* Ir14Er6CaSrSi14 in P4mm, #99: r²SCAN mean atomic volume 17.1 A^3/atom
* Hg2Ta3Zr2C4 in P-3m1, #164, (0001) face: the study of adsorption in HSE06+D4 (starting from r2SCAN's structures) adsorption energy of oxygen from HSE06 with the D4 dispersion correction 1.99 eV
* CdCa4O5 in I4/mmm, #139: r²SCAN D_calc 4.30 g/cm3, energy relative to competing phases 3 meV atom⁻¹, cohesive energy Ec 5.19 eV atom⁻¹
* SnSeS in R3m, #160: vdW-DF-cx magnetic moment 0.00 Bohr magnetons per atom
* Mg5Mn2Fe3H20 in R3: r²SCAN mean atomic volume 7.4 A^3/atom
* Hf6ScLu7N14 in R-3, #148: GGA-PBEsol intrinsic resistivity at 300 K 10.9 μΩ-cm
* Fe5Te4 in P4mm: r²SCAN magnetic moment 0.00 Bohr magnetons per atom
* WMoO6 in P21/c, interstitial Cu: r²SCAN partial atomic volume of a single added Cu atom -15.5 Å3, change in total magnetization of the cell upon insertion of one Cu atom 0.00 μ_B
* Be2Zn2Se3S in Pmn21, #31: HSE calculated band gap 3.69 eV
* Bi17RhMg18CaNa17 in Cm, #8: r2SCAN+rVV10 enthalpy of formation -0.49 eV atom⁻¹
* Zr5Mg2O12 in P-1, #2, (10-1) face: r²SCAN surface energy σ 1.01 J m⁻²
* Zr5O2 in C2/c, #15: r²SCAN magnetic moment 0.00 Bohr magnetons per atom
* TiZnO3 in Imma, #74: PBE0 mean atomic volume 11.1 A^3/atom
* W2NiRu in I4/mmm, (111) surface, no spin: r²SCAN work function φ 4.67 eV
* AlSm3O6 in Cmc21, #36: HSE (remark: 4f levels left out) calculated band gap 5.86 eV
* Sc2ZrN3 in Immm: r²SCAN magnetic moment 0.00 Bohr magnetons per atom